Calculated properties

optB88-vdW predicts that LaAuAl (P-6m2) (remark: without LO-TO splitting) has a top zone-centre optical mode of 259 1/cm.

hybrid DFT (HSE06) gives PbSbAsO6 (P312, #149) an effective mass of electrons of 0.37 m_e.

HSE06+D3(BJ) predicts that NbS2 (Pa-3, #205) has a volume of 17.9 Å3/atom.

DFT (r2SCAN) gives MgHgSn2P4 (I-4, #82) an enthalpy of formation of -0.21 eV per atom.